Simulation summary

crystal  symmetry  functional  magnetic moment [μB/atom]
ThIrSi (thorium iridium silicide)  I41md, no. 109  r²SCAN+rVV10  0.00